DFT results

PtRhLa2Ge4 [Amm2]
functional: DFT (r2SCAN)
stiffness coefficient c44: 53.3 GPa
stiffness coefficient c55: 50.2 GPa
stiffness coefficient c66: 35.3 GPa

Ag5ScLa6 [Cmmm]
functional: DFT (r2SCAN)
cell volume per atom: 28.2 A^3/atom

Gd2NBr3 [P-1]
functional: r2SCAN+rVV10 shifted to the HSE06 gap
n∞: 2.07
high-frequency dielectric constant ε∞: 4.27
refractive index at a wavelength of 589 nm: 2.13
long-wavelength Δn: 0.046
Δn(589 nm): 0.052
Abbe number: 26

Ga2CaS4 [P21/c]
functional: r2SCAN shifted to the HSE06 gap
n∞: 2.22
high-frequency dielectric constant ε∞: 4.94
refractive index at a wavelength of 589 nm: 2.31
long-wavelength Δn: 0.047
Δn(589 nm): 0.049
Abbe number: 21

Co2Mn3 [R-3m]
functional: DFT (r2SCAN)
remark: metallic, and in good metals electrons carry most of the heat
B/G: 1.56
longitudinal sound velocity vL: 5.48 km/s
shear sound velocity: 3.22 km/s
average sound speed v_avg: 3.57 km/s
θ_Debye: 460 K
minimum lattice thermal conductivity: 1.2 W/(m·K)

Sn3CaBa [Cmce]
functional: DFT (r2SCAN)
G-modulus: 21.3 GPa
elastic modulus: 52.8 GPa
negative ratio of transverse to axial strain: 0.24
crystallographic density Dx: 5.34 g/cm3
bulk modulus under hydrostatic loading: 33.5 GPa
universal elastic anisotropy (AU): 0.10

Rb3CoF6 [C2/m]
functional: hybrid DFT (HSE06)
max. abs. magnetic moment per Co atom (within atomic spheres): 3.22 μ_B
max. abs. magnetic moment per F atom (within atomic spheres): 0.10 μ_B

Ga2NiLa [Cmcm]
functional: DFT (r2SCAN)
cell volume per atom: 19.3 A^3/atom